Simulation summary

rev-vdW-DF2 gives an ordered monolayer of the carboxylic acid C9H18O2 (R-COOH → RCOO* + H*, R = octyl, H* on a surface anion) on clean β-Ga2O3(010) slab (molecules packed at 2.91 per nm², 2 to a cell) (remark: this kind of calculation missed its lab check; such changes were mostly too negative) a ΔWF upon coating (vacuum-level offset, band bending not included) of -1.54 eV.

HISS predicts that arsenic vacancy near the interface of (110)-oriented In0.5Ga0.5As with Al2O3 (5.0 Å into the In0.5Ga0.5As from interface 1, the upper (110) face of In0.5Ga0.5As against Al2O3, at a site bonded to 2 Ga + 2 In, Fermi level at the VBM of In0.5Ga0.5As, against grey As) (remark: one site in one model; includes a wider rearrangement of the stack; not converged with the cell's size; not checked against measurements) has a ΔHf (q = -2) of 5.29 eV and a ΔHf (q = -3) of 6.28 eV.

HSE06 on r2SCAN geometries predicts that an excess W atom in non-crystalline Ga2O3 (+5 charge state, average over supercells) (remark: not checked against measurements; a learned potential made the glass; charge or spin leaves the guest in some cells; a saddle is unconfirmed; a lower path may be missing; an electronic state is unsure) has an overall barrier to travel 10 Å from the most stable position of 7.90 eV.

r2SCAN ΔSCF on HSE06 geometries predicts that a Si atom (bonded to 3 Si at 2.35 to 2.43 Å and 1 Hf at 3.15 Å; 0.0 Å from the defect's centre; 0.3 Å into the Si from the interface) at a Si dangling bond (backed by three Si) (charge -1; 0.3 Å into the Si from the interface) in a stack of HfO2 layer on the (001) surface of silicon (remark: atoms' shifts narrowly missed their lab check; one small model of the interface; the frozen core made Si's shifts 12% too large in test molecules) has a Si 2p binding energy shift with respect to the same atom without the defect of -1.14 eV.

r²SCAN gives an O vacancy decorated with NH near the interface of amorphous HfO2 on amorphous In2O3 (distance from interface 1 into the amorphous HfO2: 0.0 Å) (remark: one site in one model; a lower state of another sort isn't counted; a lower structure may be missing; the passivant doesn't stay bonded at the defect; the defect moves or rebonds away from this site; its depth differs with its charge; not checked against measurements) a binding energy of NH relative to the isolated radical (Fermi energy at the a-In2O3 valence-band maximum, positive if favourable) of 4.97 eV and a binding energy EB w.r.t. an isolated NH radical (EF = (EC + EV)/2 in a-In2O3, positive means bound) of 3.28 eV.

rev-vdW-DF2//r2SCAN+rVV10 gives the reaction S(g) → S(surface) on initially bare Si(100), with buckled dimers (p(2×2)), after adsorbing 13.5 S per nm² (1.18 nm² cell) (remark: r2SCAN+rVV10 missed its lab check on metals; a rebuilt layer, which a real surface needn't reach) a mean differential reaction energy over the range from zero to this coverage of -4.53 eV.

r²SCAN predicts that a Ga atom (bonded to 4 O at 1.82 to 1.87 Å) in a-In–Ga–Zn–O with cation ratio In:Ga:Zn = 2:3:1 (no defects, quench #6) (remark: such values missed their lab check; a learned potential made the glass) has a ⁷¹Ga NMR quadrupolar coupling parameter C_Q of 11.9 MHz and a ηQ of 0.44.

RPBE predicts that N diffusion along the Σ13 symmetric tilt grain boundary of bcc Mo with boundary plane (431) and tilt axis [-111] (remark: the same calculation in r2SCAN missed its lab check) has an Em of interstitial N along [-111] of 0.84 eV and an Em of interstitial N along [2-57] of 1.13 eV.

r²SCAN predicts that one oxygen atom introduced into the amorphous Ti38B25N37 structure (individual cell, minimum-energy site, local environment: Ti at 1.98, 2.00, 2.04, 2.15 Å) (remark: a most stable site has a host atom moved to another place, and a lower one may have been missed; a learned potential made the glass) has an O vib. freq. (lowest of 3, fixed host) of 345 1/cm, a vibrational wavenumber of O in the frozen host (intermediate of three modes) of 457 1/cm and a highest of the three O vibrational frequencies with host atoms fixed of 515 1/cm.

r2SCAN+rVV10 gives Si dangling bond back-bonded to two N and one O near the Si2N2O/Si(001) interface (3.4 Å into the amorphous Si2N2O from interface 2, total charge 0, reaction: Si• + H2 → Si-H + H) (remark: one path at one site in one model; not checked against measurements) a ΔE(∞), reactants and products each at infinite separation of 0.96 eV.

ωB97M-V//ωB97X-D3(BJ) gives gaseous Cr(C6H6)(CO)3 (name: (benzene)tricarbonylchromium) (remark: not checked against measurements; the double hybrid and the other functionals disagree; the ion is at best metastable) a VDE (anion) of 0.89 eV.

r2SCAN with HSE06 band edges + a polaron self-interaction correction predicts that a K-for-Hf substitution (K_Hf) in ordered Hf0.5Zr0.5O2 [Cmmm, orthorhombic] (remark: the host's gap may be too narrow; the carriers probably lie mostly on the host's atoms) has an E(3-/2-) - E_VBM of 1.08 eV and an E_CBM - E(3-/2-) of 4.22 eV.

r2SCAN+rVV10 gives the ligand transfer F* + SnCl4 → Cl* + SnFCl3, which hands Cl to a top Si atom (originally bonded to 3 O and 1 F) on amorphous SiO2 with 4.1 F/nm² (A = 1.45 nm² per surface cell) (remark: one patch of a glass that a learned potential made; the surface is metastable, as it has a lower form) an atomic charge of the reacting Si atom at the transition state from Bader analysis of 3.32 e, an atomic charge of the reacting F atom at the transition state from Bader analysis of -0.82 e, an atomic charge of the reacting Sn atom at the transition state from Bader analysis of 2.19 e and an atomic charge of the reacting Cl atom at the transition state from Bader analysis of -0.65 e.

r2SCAN + one-dimensional multiphonon theory with HSE06 coupling predicts that a N-for-O substitution (N_O) in sapphire (Al2O3) (net spin moment: 0 μB for charge +3, 1 μB for charge +2) (remark: it has rearranged away from the named sites; one charge would lose its carrier to a band; from an extrapolated curve; other routes probably dominate; such values missed their lab check badly, and real capture can be far faster) has an electron capture cross section by direct multiphonon emission at 300 K for the defect in charge state +3 of 2.5e-15 cm².

DD-RSH-CAM gives interstitial N in B-Ta2O5 [C2/c] (remark: a lower state may be missing; an unsure finite-size correction; this method missed its lab check) an E(3+/5+) - E_VBM of 2.41 eV and an E_CBM - E(3+/5+) of 3.24 eV.

r2SCAN ΔSCF gives the O atom (of those within 4 Å) whose 1s level changes most at an O vacancy holding one H (charge +1) in a-In–Ga–Zn–O with cation ratio In:Ga:Zn = 2:1:1 (remark: not checked against measurements; a learned potential made the glass; without the cell's charged background, about 0.2 eV higher per unit of positive charge; some sites include a lasting rearrangement of the glass) a mean O 1s binding energy of 24 sites minus that of all O atoms in the defect-free film of 0.26 eV, an O 1s core-level binding energy shift relative to the O average in the defect-free film (minimum over 24 sites) of -0.53 eV, an Eb(O 1s, highest of 24 sites) − Eb(O 1s, defect-free film mean) of 0.87 eV and a mean O 1s binding-energy shift of the 5 sites coordinated by 3 In and 1 Ga, referenced to the mean for O in the defect-free film of 0.47 eV.

r2SCAN on HSE06 geometries predicts that Si on Zr's site next to interstitial O in monoclinic ZrO2 [P21/c] (charge +1, spin 1/2, about C1 symmetry, nucleus: O with 3 Zr at 2.05 to 2.12 Å, 2.54 Å from the atom with the most spin) (remark: in a test radical the isotropic part was over 25% off the all-electron value) has a ¹⁷O Fermi contact term of -3.40 MHz and an electron–nuclear dipolar coupling constant T for ¹⁷O (A∥ = A_iso + 2T) of -4.05 MHz.

optB86b-vdW on r2SCAN geometries gives a Ga-for-Al substitution (Ga_Al) in Mo3Al [Pm-3n, cubic] (remark: not checked against measurements) a dissolution energy of Ga with elemental bulk Ga and Al as reference states of 0.25 eV.

r2SCAN+rVV10//rev-vdW-DF2 gives the IrF(a) → Ir(a) + F(a) dissociation step on the Ir(100) facet (remark: the same calculation in rev-vdW-DF2 missed its lab check) an intrinsic activation energy of the surface step, from the adsorbed reactant of 1.44 eV.

rev-vdW-DF2 gives outward C transport at the C49-TiSi2(021) surface terminated by Si (axes a < c < b, 1.2 C atoms/nm², from its most stable site up to 2.37 Å deep to that on the surface) (remark: not checked against measurements; the real surface would probably be partly covered by its own adatoms) an overall activation barrier Ea (not ZPE-corrected) of 0.68 eV, a ΔZPE‡ of -0.05 eV and a pre-exp. factor (300 °C) of 9.6e+12 s⁻¹.

rev-vdW-DF2 with HSE06 band edges gives Ga on Sb's site in stibnite Sb2S3 [Pnma] (on the 4c site with 5 S neighbours at a mean 2.70 Å, with the pure elements as reservoirs) (remark: not checked against measurements) a defect formation energy with EF halfway between the VBM and CBM of -0.27 eV and a stable charge state q at midgap EF of 0.00 e.

r²SCAN gives interstitial O in amorphous In2O3 (Fermi level at the conduction band minimum, against ½O2) (remark: a learned potential made the glass; not checked against measurements, and a related check on crystals missed) a root-mean-square deviation of the formation energy from its site average, charge -2 of 0.35 eV.

r2SCAN+rVV10 on rev-vdW-DF2 geometries gives an ordered monolayer of the thiol C11H25NS (R-SH → RS* + H*, R = 11-aminoundecyl, H* on a surface anion) on bare rutile TiO2(110) (remark: not checked against measurements; sensitive to the slab's thickness; a small difference, which magnifies errors; at one density or more, protons moved, so the layer isn't quite the equation's product) a reaction energy ΔEr per molecule inserted into the monolayer (from 2.61 to 3.49 molecules/nm², negative if downhill) of -1.8 eV.

optB88-vdW//rev-vdW-DF2 gives the bond scission of adsorbed Mo(CO)5 that gives Mo(CO)4* and CO* on the Si-terminated (110) surface of Mo5Si3 (remark: this method puts whole depositions too far uphill; a ligand is bound by another atom than usual) a reaction energy E_rxn, non-interacting separate adsorbates of -0.67 eV.